Simulation summary

cesium hexafluoroantimonate (11-20) surface [R-3, no. 148], slab thickness = 11.3 Å by DFT-LDA -> calculated energy gap 5.17 eV
Ba3Zr2O7 [I4/mmm], Cl substituting for O (site 1 of 3), 1 in 14 by GGA-PBEsol -> calculated widest gap in the density of states around E_F 2.857 eV, calculated energy of the lowest unoccupied state relative to the highest occupied state 0.000 eV
ThAsTe [P4/nmm, no. 129] by SevenNet-l3i5 (machine-learned potential) -> bulk modulus B_0 67 GPa
Hg2AsI [R3m, no. 160], Se_As defect, Se doping level: 25% by PBEsol+D3 -> mean density of states in a window of roughly ±0.4 eV centred on E_F 0.200 states/eV per atom